Calculated properties

Formula  Symmetry  Functional  Crystallographic density D_x [g/cc]  Signed distance to the hull of all other phases (positive above) [meV/atom]  Cohesive energy of the solid [eV atom⁻¹]
orthorhombic Zr2TiN4  Pnma  r²SCAN  5.98  121  6.68